r²SCAN predicts that Pb2CGe [P63mc, no. 186] has a calculated density of 8.281 g/cm3, a ⟨dNN⟩ of 2.435 Å, a lattice parameter along the a axis of 4.085 Å, a cell length c of 13.85 Å and a mean first-shell distance at the Pb site of 2.413 Å.

r²SCAN gives ordered Zn0.25Mg0.75 [P-6m2, no. 187] a calculated density of 2.824 g/cm3, a ⟨dNN⟩ of 2.910 Å, a lattice parameter along the a axis of 3.131 Å, a cell length c of 9.577 Å and a mean distance d_avg of the 12 nearest atoms from the Mg site of 3.095 Å. As measured, Zn0.25Mg0.75 (amorphous) has a density of 2.65 g/cm³ (metallic glass).

r²SCAN+D3(BJ) gives ordered Ta1.25Nb0.75Se [I4mm, no. 107] a calculated density of 11.12 g/cm3, a ⟨dNN⟩ of 2.709 Å, a lattice parameter along the a axis of 4.765 Å, a cell length c of 19.73 Å, an average distance from Ta to its 13 nearest neighbors of 3.000 Å and an average distance from Nb to its 13 nearest neighbors of 2.991 Å.

r²SCAN predicts that CdPb3S3Se [Pmmm, no. 47] has a calculated density of 7.327 g/cm3, a ⟨dNN⟩ of 2.903 Å, a lattice parameter along the a axis of 4.171 Å, a b-axis length of 5.904 Å, a cell length c of 8.368 Å and a mean distance d_avg of the 6 nearest atoms from the Cd site of 2.873 Å.

r²SCAN predicts that IrAsSe [P213] has a calculated density of 10.79 g/cm3, a ⟨dNN⟩ of 2.449 Å, a lattice parameter along the a axis of 5.972 Å and an average distance from As to its 4 nearest neighbors of 2.456 Å. In the lab, IrAsSe (pyrite type, Pa-3) shows a density of 10.97 g/cm³ (298 K, X-ray density).

r²SCAN predicts that ordered Mg0.8Cd0.2Te [R3m, no. 160] has a calculated density of 4.130 g/cm3, a ⟨dNN⟩ of 2.803 Å, a lattice parameter along the a axis of 4.587 Å, a cell length c of 56.10 Å and a mean distance d_avg of the 4 nearest atoms from the Te site of 2.808 Å.

r²SCAN predicts that Y2Co2RhGe [C2/m, no. 12] has a calculated density of 8.032 g/cm3, a ⟨dNN⟩ of 2.606 Å, a lattice parameter along the a axis of 8.281 Å, a b-axis length of 5.270 Å, a cell length c of 5.171 Å and a β angle of the conventional unit cell of 120.3 °.

r²SCAN predicts that Ni2GaAl [P4/mmm] has a calculated density of 7.519 g/cm3, a ⟨dNN⟩ of 2.485 Å, a lattice parameter along the a axis of 2.891 Å, a cell length c of 5.658 Å and a shortest Ni–X distance (X any atom) of 2.484 Å.

HSE06 gives GaAlBP3 [Imm2, no. 44] a calculated density of 3.214 g/cm3, a ⟨dNN⟩ of 2.202 Å, a lattice parameter along the a axis of 3.597 Å, a b-axis length of 3.613 Å, a cell length c of 15.94 Å and a mean distance d_avg of the 4 nearest atoms from the P site of 2.244 Å.

r²SCAN predicts that TiMo7 [Im-3m, no. 229] has a calculated density of 9.574 g/cm3, a ⟨dNN⟩ of 2.726 Å, a lattice parameter along the a axis of 6.296 Å and a mean distance d_avg of the 8 nearest atoms from the Ti site of 2.726 Å.

r²SCAN gives MgCd3STe3 [Amm2] a calculated density of 5.008 g/cm3, a ⟨dNN⟩ of 2.673 Å, a lattice parameter along the a axis of 4.505 Å, a b-axis length of 9.007 Å, a cell length c of 12.69 Å and a mean distance d_avg of the 4 nearest atoms from the Cd site of 2.762 Å.

r²SCAN predicts that CsBe4P2As [P4/mmm, no. 123] has a calculated density of 3.568 g/cm3, a ⟨dNN⟩ of 2.384 Å, a lattice parameter along the a axis of 3.730 Å, a cell length c of 10.23 Å and a mean distance d_avg of the 4 nearest atoms from the Be site of 2.278 Å.

PBEsol predicts that Zn2Sn2Bi2PAs [P1, no. 1] has a calculated density of 6.548 g/cm3, a ⟨dNN⟩ of 2.501 Å, a lattice parameter along the a axis of 6.099 Å, a b-axis length of 6.117 Å, a cell length c of 7.418 Å and an average distance from P to its 4 nearest neighbors of 2.453 Å.

r²SCAN predicts that CGe2Si7 [R3m, no. 160] has a calculated density of 3.143 g/cm3, a ⟨dNN⟩ of 2.252 Å, a lattice parameter along the a axis of 3.743 Å, a cell length c of 46.22 Å and a mean distance d_avg of the 4 nearest atoms from the C site of 2.176 Å.

HSE06 gives IrRh3P4S4 [R3, no. 146] a calculated density of 7.005 g/cm3, a ⟨dNN⟩ of 2.211 Å, a lattice parameter along the a axis of 7.963 Å, a cell length c of 9.752 Å, an average distance from Ir to its 6 nearest neighbors of 2.362 Å and an average distance from Rh to its 6 nearest neighbors of 2.365 Å.

r²SCAN gives Ga3BN4 [Cm, no. 8] a calculated density of 5.744 g/cm3, a ⟨dNN⟩ of 1.757 Å, a lattice parameter along the a axis of 11.14 Å, a b-axis length of 3.049 Å, a cell length c of 5.273 Å and a β angle of the conventional unit cell of 117.0 °.

HSE06 predicts that Fr4ZnAs2 [R-3m] has a calculated density of 5.394 g/cm3, a ⟨dNN⟩ of 3.148 Å, a lattice parameter along the a axis of 6.414 Å, a cell length c of 28.71 Å and a mean nearest-neighbour distance of As of 2.317 Å.

r²SCAN predicts that MgCdHgSe3 [Cm, no. 8] has a calculated density of 5.638 g/cm3, a ⟨dNN⟩ of 2.603 Å, a lattice parameter along the a axis of 14.26 Å, a b-axis length of 4.320 Å, a cell length c of 6.066 Å and a β angle of the conventional unit cell of 115.2 °.

PBEsol predicts that Sc2GaN3 [Pmmn] has a calculated density of 5.253 g/cm3, a ⟨dNN⟩ of 2.163 Å, a lattice parameter along the a axis of 3.109 Å, a b-axis length of 4.453 Å, a cell length c of 9.210 Å and a mean distance d_avg of the 6 nearest atoms from the Ga site of 2.160 Å.

r²SCAN predicts that In4BAs2PSb2 [Cm, no. 8] has a calculated density of 5.540 g/cm3, a ⟨dNN⟩ of 2.439 Å, a lattice parameter along the a axis of 14.04 Å, a b-axis length of 4.204 Å, a cell length c of 10.34 Å and a β angle of the conventional unit cell of 118.5 °.

r²SCAN gives K6B2AsP3 [P1, no. 1] a calculated density of 1.989 g/cm3, a ⟨dNN⟩ of 2.461 Å, a lattice parameter along the a axis of 6.472 Å, a b-axis length of 6.490 Å, a cell length c of 9.061 Å and a mean nearest-neighbour distance of P of 1.768 Å.

r²SCAN gives AgAlS2 [R-3m] a calculated density of 4.203 g/cm3, a ⟨dNN⟩ of 2.372 Å, a lattice parameter along the a axis of 3.529 Å, a cell length c of 21.86 Å and a shortest Ag–X distance (X any atom) of 2.360 Å. In the lab, AgAlS2 (chalcopyrite, I-42d) shows a density of 3.94 g/cm³.

r²SCAN gives KGaO2 [P-3m1, no. 164] a calculated density of 4.784 g/cm3, a ⟨dNN⟩ of 2.199 Å, a lattice parameter along the a axis of 3.031 Å, a cell length c of 6.144 Å and a mean distance d_avg of the 6 nearest atoms from the Ga site of 2.041 Å. When KGaO2 (Pbca) is measured, the density is 3.78 g/cm³.

r²SCAN gives Zr2GaN [P63/mmc] a calculated density of 6.862 g/cm3, a ⟨dNN⟩ of 2.432 Å, a lattice parameter along the a axis of 3.264 Å, a cell length c of 13.96 Å and a mean distance d_avg of the 3 nearest atoms from the Zr site of 2.271 Å.

r²SCAN+D3(BJ) gives Na2HOCl [P4mm] a calculated density of 2.191 g/cm3, a ⟨dNN⟩ of 1.868 Å, a lattice parameter along the a axis of 4.520 Å, a cell length c of 3.651 Å and a mean distance d_avg of the 2 nearest atoms from the Na site of 2.280 Å.

r²SCAN predicts that LiZrPtTl [F-43m, no. 216] has a calculated density of 11.76 g/cm3, a ⟨dNN⟩ of 2.837 Å, a lattice parameter along the a axis of 6.551 Å and a mean distance d_avg of the 8 nearest atoms from the Tl site of 2.837 Å.

r²SCAN predicts that Fe4CoNiB4 [C2/m, no. 12] has a calculated density of 7.201 g/cm3, a ⟨dNN⟩ of 1.984 Å, a lattice parameter along the a axis of 5.799 Å, a b-axis length of 5.823 Å, a cell length c of 5.443 Å and a β angle of the conventional unit cell of 105.4 °.

r²SCAN gives HfIrGa [F-43m, no. 216] (remark: doubtful: two programs disagree under PBEsol) a calculated density of 12.66 g/cm3.

r²SCAN predicts that AgAlSeS [Cc, no. 9] has a calculated density of 4.470 g/cm3, a ⟨dNN⟩ of 2.366 Å, a lattice parameter along the a axis of 8.289 Å, a b-axis length of 8.304 Å, a cell length c of 6.678 Å and a β angle of the conventional unit cell of 127.4 °.

r²SCAN predicts that Ti3W3Al2C4 [P-3m1, no. 164] has a calculated density of 8.838 g/cm3, a ⟨dNN⟩ of 2.225 Å, a lattice parameter along the a axis of 3.054 Å, a cell length c of 18.54 Å and a mean first-shell distance at the W site of 2.146 Å.

PBEsol predicts that ScZrSn [I4mm] has a calculated density of 6.511 g/cm3, a ⟨dNN⟩ of 3.043 Å, a lattice parameter along the a axis of 3.720 Å, a cell length c of 9.393 Å and a mean distance d_avg of the 12 nearest atoms from the Sn site of 3.177 Å.

r²SCAN predicts that Cu5ZnSe [P4/mmm] has a calculated density of 8.041 g/cm3, a ⟨dNN⟩ of 2.550 Å, a lattice parameter along the a axis of 3.662 Å, a cell length c of 7.115 Å and a mean first-shell distance at the Cu site of 2.569 Å.